According to r2SCAN+rVV10, the band of the bend of GeH bonded to Ge and two Si (4 modes per cell) on Si0.5Ge0.5(100), with OH on each dimer's Si and H on its Ge, on alternate sides of the row (1.2 nm² cell) (remark: one random arrangement of the alloy) has a harmonic vibrational frequency (intensity-weighted average) of 564 1/cm and a harmonic vibrational frequency upon H-to-D isotopic substitution of 403 1/cm. At the rev-vdW-DF2 level, the band of the O-H stretch of hydrogen-bonded OH bonded to Ge (one mode per cell) at the reacting site after the step O-H* + Hf(NEtMe)4 → O-Hf(NEtMe)3* + HNEtMe on Ge(100)-2×1 saturated with one OH and one H per dimer (OH groups aligned on one side of the row) (A_cell = 1.3 nm²) (remark: the product may have lower forms) shows a harm. freq. of 3108 1/cm. According to rev-vdW-DF2, the band of the antisymmetric Si-N stretch of NH bonded to two Si (mixed with the bend of NH bonded to two Si; motion of the slab's own bonds; 9 modes per cell) on β-Si3N4(0001) with 6.0 F and 6.0 NH per nm² (A_cell = 1.5 nm²) (remark: such values missed their lab check in r2SCAN+rVV10) has a harmonic vibrational frequency (intensity-weighted average) of 940 1/cm. According to GGA-PBEsol, the band of the bend of OH bonded to two Hf (the higher in wavenumber of 2 such; one mode per cell) at the reacting site after the step O-H* + O-HfCl3* → (O)2HfCl2* + HCl (earlier: HfCl4 binds at O-H and loses Cl as HCl) on OH-covered monoclinic HfO2(-111) (2.3 terminal OH nm⁻², 2.3 bridging OH nm⁻²) (A_cell = 1.3 nm²) (remark: such values missed their lab check in r2SCAN+rVV10; the product may have lower forms) has a harm. freq. of 1127 1/cm. At the rev-vdW-DF2 level, the band of the torsion of OH bonded to Si (one mode per cell) at the reacting site after the step O-H* + Hf(NEtMe)4 → O-Hf(NEtMe)3* + HNEtMe on Si(100)-2×1 saturated with one OH and one H per dimer (OH groups aligned on one side of the row) (A_cell = 1.2 nm²) (remark: the product may have lower forms) shows a harm. freq. of 791 1/cm. At the rev-vdW-DF2 level, the band of the bend of SH bonded to Zn (mixed with the bend of SH bonded to three Zn; one mode per cell) on H2S/zb-ZnS(110) (one molecule per top-layer Zn, 1/3 dissociated into SH and H) (A_cell = 1.2 nm²) shows a harm. freq. of 556 1/cm. According to r²SCAN, a native N interstitial in c-BN (charge -1, D2d symmetry, local vibrational mode: the 2nd highest of 2, degenerate) has a harm. freq. of 1520 1/cm and a harmonic wavenumber after ¹⁴N → ¹⁵N isotopic substitution at the defect N atom of 1494 1/cm. At the rev-vdW-DF2 level, the band of the C-C stretch of CH3 bonded to C (mixed with the rock of CH3 bonded to C; skeletal bend at S bonded to C and three Mo; one mode per cell) at the reacting site after the step EtSH → SEt* + H* (EtSH dissociates at a bond to H) on bare Mo(110) (1.1 nm² cell) (remark: such values missed their lab check in r2SCAN+rVV10; the product may have lower forms) shows a harm. freq. of 1031 1/cm. At the r²SCAN level, a pair made of a H interstitial and S incorporated on the O sublattice in alpha-quartz SiO2 (charge +1, C1 symmetry, local vibrational mode: the 2nd highest of 2, a bend or wag of H across its bond to S, in a phonon gap) (remark: its lab check passed, but had no case like this; may lie within the host's longitudinal optical band) shows a harm. freq. of 883 1/cm. According to RPBE at r2SCAN's lattice, a pair made of a H interstitial and Y incorporated on the Hf sublattice in HfZrO4 in Pc (polar orthorhombic phase, Hf and Zr in alternate (001) planes, charge -2, C1 symmetry, local vibrational mode: the highest of 3) has a harm. freq. of 1477 1/cm. According to RPBE at r2SCAN's lattice, a N interstitial in bixbyite In2O3 (charge +2, C1 symmetry, local vibrational mode: the 2nd highest of 3, an asymmetric O-N-O stretch) (remark: its lab check passed, but had no case like this) has a harm. freq. of 954 1/cm. According to HSE06 at r2SCAN's lattice, N on O's site next to interstitial H in monoclinic ZrO2 in P21/c (charge +2, at a 3-fold site of O, C1 symmetry, local vibrational mode: the 2nd highest of 3, a bend or wag of H across its bond to N) has a harm. freq. of 1480 1/cm. According to RPBE at r2SCAN's lattice, a N-on-O antisite defect in sinoite (Si2N2O) (charge -1, Cs symmetry, local vibrational mode: the highest of 2, an asymmetric Si-N-Si stretch) (remark: its lab check passed, but had no case like this) has a harm. freq. of 1263 1/cm. At the ωB97X-D3(BJ) level, gaseous AuF3⁻ (doublet, anion of: gold trifluoride) shows a harmonic vibrational frequency of mode 1 of 6 (ascending order) of 117 1/cm, a harmonic vibrational frequency of mode 2 of 6 (ascending order) of 170 1/cm, a harmonic vibrational frequency of mode 3 of 6 (ascending order) of 178 1/cm, a harmonic vibrational frequency of mode 4 of 6 (ascending order) of 425 1/cm, a harmonic vibrational frequency of mode 5 of 6 (ascending order) of 511 1/cm and a harmonic vibrational frequency of mode 6 of 6 (ascending order) of 539 1/cm. According to ωB97X-D3(BJ), gaseous TeO2Br⁺ (singlet, rearranged, cation of: bromodioxotellurium) has a harmonic vibrational frequency of mode 1 of 6 (ascending order) of 164 1/cm, a harmonic vibrational frequency of mode 2 of 6 (ascending order) of 212 1/cm, a harmonic vibrational frequency of mode 3 of 6 (ascending order) of 327 1/cm, a harmonic vibrational frequency of mode 4 of 6 (ascending order) of 576 1/cm, a harmonic vibrational frequency of mode 5 of 6 (ascending order) of 691 1/cm and a harmonic vibrational frequency of mode 6 of 6 (ascending order) of 957 1/cm. According to GGA-PBEsol, the band of the bend of OH bonded to two Al (mixed with the bend of OH bonded to two Al and Hf; the 2nd highest in wavenumber of 4 such; 2 modes per cell) at the reacting site after the step O-H* + O-HfCl3* → (O)2HfCl2* + HCl (earlier: HfCl4 binds at O-H and loses Cl as HCl) on hydroxylated α-Al2O3(0001), with 15.3 bridging OH per nm² (1.4 nm² cell) (remark: such values missed their lab check in r2SCAN+rVV10; the product may have lower forms) has a harmonic vibrational frequency (intensity-weighted average) of 908 1/cm. At the HSE06 at r2SCAN's lattice level, a pair made of a F interstitial and B incorporated on the Si sublattice in 4H-SiC in P6_3mc (4H polytype, charge 0, Cs symmetry, local vibrational mode: the highest of 4) (remark: the structure may be metastable in r2SCAN; may lie within the host's longitudinal optical band) shows a harm. freq. of 981 1/cm. At the ωB97X-D3(BJ) level, gaseous PO(OH)⁺ (doublet, cation of: hydroxooxophosphorus) shows a harmonic vibrational frequency of mode 1 of 6 (ascending order) of 333 1/cm, a harmonic vibrational frequency of mode 2 of 6 (ascending order) of 448 1/cm, a harmonic vibrational frequency of mode 3 of 6 (ascending order) of 808 1/cm, a harmonic vibrational frequency of mode 4 of 6 (ascending order) of 1006 1/cm, a harmonic vibrational frequency of mode 5 of 6 (ascending order) of 1282 1/cm and a harmonic vibrational frequency of mode 6 of 6 (ascending order) of 3671 1/cm. At the r²SCAN level, a pair made of a Ga-site vacancy and N incorporated on the O sublattice in β-Ga2O3 in C2/m (charge +4, at a 4-fold site of Ga and a 4-fold site of O, C1 but nearly Cs symmetry, local vibrational mode: the 3rd highest of 3, mostly of atoms other than the defect's N) (remark: its lab check passed, but had no case like this) shows a harm. freq. of 1082 1/cm. According to r2SCAN+rVV10, a gain peak (mostly the N-C stretch of C bonded to two C and N) in the infrared difference spectrum (after less before, reacting groups only, field normal to the surface, 20 cm-1 line width) of the step aniline → NHPh* + H* (aniline dissociates at a bond to H) on bare Cu(111) (0.9 nm² cell) (remark: such values missed their lab check in r2SCAN+rVV10; the product may have lower forms) has a harm. freq. of 1237 1/cm. According to HSE06 at r2SCAN's lattice, a pair made of Si incorporated on the Y sublattice and Al incorporated on the Y sublattice in C-type Y2O3 (charge -1, C1 symmetry, local vibrational mode: the 3rd highest of 5 found about its light atoms, mainly a stretch of O-Al) (remark: its lab check passed, but had no case like this; the structure may be metastable in r2SCAN) has a harm. freq. of 666 1/cm. According to rev-vdW-DF2, the band of the in-plane vibration of H bonded to three Ru (the lower in wavenumber of 2 such; one mode per cell) at the reacting site after the step H2O → OH* + H* (H2O dissociates at a bond to H) on clean Ru(0001) (A_cell = 1.0 nm²) (remark: such values missed their lab check in r2SCAN+rVV10; the product may have lower forms) has a harm. freq. of 744 1/cm. According to GGA-PBEsol, the band of the Ga-O stretch of OH bonded to Ga (mixed with the motion of the slab's own bonds; 6 modes per cell) on GaAs(110) with 1 ML OH atop surface Ga and 1 ML H atop surface As (one per site) (A_cell = 1.4 nm²) has a harmonic vibrational frequency (intensity-weighted average) of 615 1/cm. According to ωB97X-D3(BJ), gaseous BiF3 (name: bismuth trifluoride) has a harmonic vibrational frequency of mode 1 of 6 (ascending order) of 172 1/cm, a harmonic vibrational frequency of mode 2 of 6 (ascending order) of 174 1/cm, a harmonic vibrational frequency of mode 3 of 6 (ascending order) of 198 1/cm, a harmonic vibrational frequency of mode 4 of 6 (ascending order) of 587 1/cm, a harmonic vibrational frequency of mode 5 of 6 (ascending order) of 588 1/cm and a harmonic vibrational frequency of mode 6 of 6 (ascending order) of 616 1/cm. At the r2SCAN+rVV10 level, the band of the Ge-H stretch of GeH3 bonded to Si (one mode per cell) at the reacting site after the step GeH4(g) → GeH3* + H* (at the two atoms of one dimer (bare Si and bare Si)) on clean Si0.25Ge0.75(001)-2×1 (2.5 nm² cell) (remark: the product may have lower forms) shows a harm. freq. of 2133 1/cm, a ν_anh (Morse estimate) of 2055 1/cm and a harmonic vibrational frequency upon H-to-D isotopic substitution of 1520 1/cm.